Simulation summary

compound  space group  system  theory  remark  result
rhombohedral Y2Rh3Au  R-3m, rhombohedral  -  HISS  -  density of states within about 0.4 eV of the Fermi level 0.590 states/eV per atom
orthorhombic La2InGe  Amm2, orthorhombic  neutral Ge monovacancy (V_Ge), periodic cell with 28 atoms  vdW-DF-C09  -  density of states within about 0.4 eV of the Fermi level 1.025 states/eV per atom
triclinic Ge3Sb2Se3Te3  P1, triclinic  -  rVV10  doubtful: the average over energy may be far from the value at the Fermi level itself, and can even change the other way  density of states within about 0.4 eV of the Fermi level 0.239 states/eV per atom
MnAl2Si  P63/mmc  Zn substituting for Al, 1 in 16  mBEEF  -  density of states within about 0.4 eV of the Fermi level 0.491 states/eV per atom
MnFeGa  I4mm  -  DFT (PBEsol)  doubtful  density of states within about 0.4 eV of the Fermi level 0.872 states/eV per atom; spin polarisation near the Fermi level 11.27 %; largest spin moment on one atom 0.765 μB
VCo3  Pm-3m  Pd substituting for Co, 1 in 24  vdW-DF-cx  -  density of states within about 0.4 eV of the Fermi level 1.010 states/eV per atom
tetragonal AgInGa2  P4/mmm, tetragonal  Au incorporated on the Ag sublattice (Au_Ag), 1 of 8 replaced  r2SCAN+SOC  -  density of states within about 0.4 eV of the Fermi level 0.344 states/eV per atom
orthorhombic Ba2AuCu  Pmc2_1, orthorhombic  Zn incorporated on the Au sublattice (Zn_Au), 1 of 8 replaced  optB88-vdW  -  density of states within about 0.4 eV of the Fermi level 0.652 states/eV per atom
YScAgIn  F-43m  neutral Sc-on-Y antisite, 32-atom cell  r2SCAN+SOC  -  density of states within about 0.4 eV of the Fermi level 0.734 states/eV per atom
VIn31  I4/mmm  -  DFT (r2SCAN)  -  density of states within about 0.4 eV of the Fermi level 0.450 states/eV per atom; spin polarisation near the Fermi level 7.36 %; largest spin moment on one atom 3.163 μB
trigonal Ta2W2S3Se5  P3m1, trigonal  neutral Se-on-W antisite defect (Se_W) (site 1 of 2), periodic cell with 48 atoms  hybrid DFT (HSE06)  -  density of states within about 0.4 eV of the Fermi level 0.320 states/eV per atom
Fe3Co4Si  I4/mmm  neutral Fe vacancy (8-fold site), 32-atom cell  DFT (r2SCAN)  -  density of states within about 0.4 eV of the Fermi level 0.302 states/eV per atom; spin polarisation near the Fermi level 9.72 %; net spin moment of the cell 56.05 μB; largest spin moment on one atom 3.090 μB
rhombohedral Y3Pd2  R-3, rhombohedral  neutral H in an interstitial position (H_i), periodic cell with 30 atoms  HISS  -  density of states within about 0.4 eV of the Fermi level 0.737 states/eV per atom
cubic NbFe4Pd  F-43m, cubic  neutral Fe-on-Pd antisite defect (Fe_Pd), periodic cell with 24 atoms  r2SCAN+rVV10  -  density of states within about 0.4 eV of the Fermi level 0.737 states/eV per atom; spin polarisation near the Fermi level -45.04 %; net spin moment of the cell 37.99 μB; largest spin moment on one atom 3.116 μB
orthorhombic Y5Rh2Ag  Fmmm, orthorhombic  Mg incorporated on the Ag sublattice (Mg_Ag), 1 of 4 replaced  DFT (PBEsol)  -  density of states within about 0.4 eV of the Fermi level 0.932 states/eV per atom
tetragonal YNbSn  P4/nmm, tetragonal  -  hybrid DFT (HSE06)  -  density of states within about 0.4 eV of the Fermi level 0.670 states/eV per atom
BiTeS2O  P4/nmm  neutral O vacancy, 40-atom cell  DFT (PBEsol)  -  density of states within about 0.4 eV of the Fermi level 0.220 states/eV per atom
trigonal TaMo3S7Te  P3m1, trigonal  P incorporated on the S sublattice (P_S) (site 1 of 7), 1 of 28 replaced  HSE12s  -  density of states within about 0.4 eV of the Fermi level 0.184 states/eV per atom
T1-pentamolybdenum trisilicide  -  vanadium incorporated on the Mo sublattice (6-fold site), doped with 10% vanadium  HSE12  -  density of states within about 0.4 eV of the Fermi level 0.374 states/eV per atom
YGaGe  P3m1  neutral Ge vacancy, 24-atom cell  r2SCAN-L  -  density of states within about 0.4 eV of the Fermi level 0.336 states/eV per atom
tetragonal Rh3Cu  I4/mmm, tetragonal  Ag incorporated on the Cu sublattice (Ag_Cu), doped with 10% silver  DFT (r2SCAN)  -  density of states within about 0.4 eV of the Fermi level 1.402 states/eV per atom
tetragonal NpSi3  P4/mmm, tetragonal  -  DFT-LDA  -  density of states within about 0.4 eV of the Fermi level 1.168 states/eV per atom; largest spin moment on one atom 1.862 μB
trigonal Ta2WMoS8  P3m1, trigonal  -  r2SCAN+rVV10  doubtful: the cell's symmetry or starting geometry may have kept it from a lower structure  density of states within about 0.4 eV of the Fermi level 0.318 states/eV per atom
monoclinic Ti2TaMoAl8  Pm, monoclinic  -  DFT (PBEsol)  -  density of states within about 0.4 eV of the Fermi level 0.552 states/eV per atom
monoclinic Sn6GaGe8C3  Cm, monoclinic  closely spaced dopants  DFT (PBEsol)  -  density of states within about 0.4 eV of the Fermi level 0.125 states/eV per atom
rhombohedral La2CoNiO6  R-3, rhombohedral  Mn incorporated on the Ni sublattice (Mn_Ni), 1 of 4 replaced  DFT (PBEsol)  doubtful: the moment doesn't fit the electron count, so bands are partly filled on this k-mesh  density of states within about 0.4 eV of the Fermi level 0.528 states/eV per atom; spin polarisation near the Fermi level -36.83 %; net spin moment of the cell 10.13 μB; largest spin moment on one atom 2.595 μB
TaNb15  Cmmm  neutral Ta-on-Nb antisite (site 2 of 7), 32-atom cell  hybrid DFT (HSE06)  -  density of states within about 0.4 eV of the Fermi level 1.209 states/eV per atom
tetragonal Ba2TaRuO6  P4/mmm, tetragonal  -  hybrid DFT (HSE06)  -  density of states within about 0.4 eV of the Fermi level 0.055 states/eV per atom; spin polarisation near the Fermi level -99.94 %; largest spin moment on one atom 0.663 μB
Ca2RuRh3Si4  P-4m2  neutral Ca vacancy, 30-atom cell  DFT (r2SCAN)  -  density of states within about 0.4 eV of the Fermi level 0.391 states/eV per atom
tetragonal VPt8  I4/mmm, tetragonal  -  WC  -  density of states within about 0.4 eV of the Fermi level 1.042 states/eV per atom
trigonal Nb5V2CN6  P3m1, trigonal  P incorporated on the N sublattice (P_N) (site 2 of 6), doped with 5.56% phosphorus  mBEEF  -  density of states within about 0.4 eV of the Fermi level 0.313 states/eV per atom
Pt3Al  I4/mcm  Ge substituting for Pt (site 1 of 2), 4.17% Ge  hybrid DFT (HSE06)  doubtful: the cell's symmetry or starting geometry may have kept it from a lower structure  density of states within about 0.4 eV of the Fermi level 0.369 states/eV per atom